Simulation summary

reaction Ru(acac)3* + H* → Ru(acac)2* + Hacac* on Ru(10-11), Hacac: acetylacetone (enol), acac: acetylacetonate
functional: rev-vdW-DF2
remark: this method missed its lab check; close to its periodic image, so may depend on the cell's size; the saddle is only one stage's, and another may be higher; the barrier may be far too high, as the path may not begin at the reactant's lowest pose; DFT didn't follow the whole path
E_a relative to separately adsorbed reactants: 1.73 eV